Computed values

crystal	space group	case	functional	remark	result
gaseous MoCl2I⁻	-	quintet, anion of: dichloroiodomolybdenum	ωB97X-D3(BJ)	-	zero-point energy 0.064 eV
hydroxylated α-quartz SiO2(0001) (9.7 geminal silanols/nm²)	-	etch step (*O)SiF3 + Cl2(g) → *OCl + SiClF3(g) (Cl2 breaking the last Si-O back bond; once the site has reacted with 1 HF), cell area 1.44 nm²	r2SCAN+rVV10	-	highest occupied level of the slab (after the step, with any gaseous product gone, relative to vacuum) -7.73 eV; lowest unoccupied level of the slab (after the step, with any gaseous product gone, relative to vacuum) -3.61 eV; change in the cell's outward dipole (after the step, with any gaseous product gone, from the surface before the step) 0.17 e Å
gallium(III) phosphide (GaP)	F-43m	H interstitial at a (110) APB, after sliding along the fault plane away from the ideal configuration, defect charge +1, its most favorable bulk site taken as zero	HSE06 on r2SCAN geometries (VASP)	not checked against measurements	site energy (0.0 Å from the fault's middle, beside 2 Ga) -0.719 eV
Ru (0001), bare	-	reaction [C2H5S]* + HfCp(NMe2)3 → NMe2* + [C2H5S]Hf(C5H5)(NMe2)2 (HfCp(NMe2)3 = (cyclopentadienyl)tris(dimethylamido)hafnium) at a full inhibitor layer of diethyl sulfide (bound by Et2S → C2H5S* + C2H5*; 2.5 per nm²), surface cell area 1.57 nm²	r2SCAN+rVV10	-	Bader charge of the reacting Ru atom at the transition state 0.23 e; Bader charge of the reacting S atom at the transition state -0.48 e; Bader charge of the reacting Hf atom at the transition state 2.28 e; Bader charge of the reacting N atom at the transition state -1.11 e
amorphous HfO2 film surface with an areal OH density of 6.7/nm²	-	(cyclopentadienyl)tris(dimethylamido)hafnium adsorbed on a full inhibitor layer of ethanol (bound by EtOH + OH* → C2H5O* + H2O; 5.9 per nm²), less one molecule per cell,, surface cell area 1.19 nm²	HSE06-D3(BJ)//r2SCAN+rVV10	not checked against measurements; one patch of a glass that a learned potential made	molecular adsorption energy (negative if bound) -1.01 eV
gas-phase reaction AsMe2I → AsMe2 + I	-	-	a collision-limit estimate on r2SCAN-D4//PBE0-D3(BJ)	not checked against measurements	log10 of an upper bound on the high-pressure rate constant in s⁻¹ (200 °C) -7.6; log10 of an upper bound on the high-pressure rate constant in s⁻¹ (300 °C) -3.5; log10 of an upper bound on the high-pressure rate constant in s⁻¹ (400 °C) -0.6
a-SiOCN (11 at.% H, Si40O40N18C10H14 supercell)	-	reaction Si-N + HF → Si-F + H-N of one molecule with one Si-N bond, one representative 1.72 Å bond, attacked Si coordinated by 2 O and 2 N, leaving N by 3 Si at 118° and 118° to that bond	transition-state theory on r2SCAN+rVV10	not checked against measurements; the glass is a bond-switching model; other bonds change too; the highest of 2 saddles; rough, as the saddle's unstable mode wasn't resolved; the attacked bond doesn't fully break; no tunnelling or back reaction	log10 of the prefactor in s⁻¹ (including the zero-point term, 900 °C) 11.8
perfect crystal of fcc Ir	-	T = 0 K, pulled ⊥ (111), fixed transverse lattice, no shear, minimal cell (no slip possible), σ > 0 in tension	PBEsol	-	normal stress (at 0% strain) 0.3 GPa; normal stress (at 3% strain) 20.0 GPa; normal stress (at 6% strain) 34.6 GPa; normal stress (at 9% strain) 45.0 GPa; normal stress (at 12% strain) 51.8 GPa; normal stress (at 15% strain) 55.3 GPa
freestanding 2H-phase MoS2 monolayer with one S atom replaced by N under 2% in-plane biaxial compression	-	-	rev-vdW-DF2	a lower bound, as the guest's own compounds aren't counted; not checked against measurements	formation energy when neutral (Mo-rich, with N from N2 gas) 0.39 eV; formation energy when neutral (S-rich, with N from N2 gas) 1.70 eV
gaseous Cu(PMe3)	-	name: (trimethylphosphine)copper	ωB97M-V without VV10//ωB97X-D3(BJ)	-	dipole moment 5.77 D
4H-SiC	P63mc	N on C's site next to a vacancy of C, 4H polytype, charge 0, spin 1/2, on the hexagonal site of C and the quasi-cubic site of C, about Cs symmetry, nucleus: Si with 2 C at 2.01 Å and 3 Si at 2.37 to 2.63 Å, 2.63 Å from the atom with the most spin	DD-PBE0 on HSE06 geometries	-	net spin on the atom (in its Voronoi cell) 0.114 electrons
amorphous Si3N4 surface with 4.3 NH2 nm⁻² and 4.3 NH nm⁻²	-	reaction N-H* + Hf(NMe2)4 → N-Hf(NMe2)3* + HNMe2 (Hf(NMe2)4 = tetrakis(dimethylamido)hafnium) at a full inhibitor layer of CF3COOH (bound by CF3COOH + NH2* → C2O2F3* + NH3; 3.4 per nm²), less one molecule per cell,, cell footprint 1.16 nm², gas pressure set to 10 Pa	transition-state theory on rev-vdW-DF2//r2SCAN+rVV10	not checked against measurements; its edge-sharing tetrahedra may be unusually reactive; one patch of a glass that a learned potential made; the slab has a lower form; with estimated vibrations	log10 of the net rate per site in s⁻¹, ignoring competing reactions (150 °C) -8.7; log10 of the net rate per site in s⁻¹, ignoring competing reactions (250 °C) -8.2; log10 of the net rate per site in s⁻¹, ignoring competing reactions (350 °C) -7.8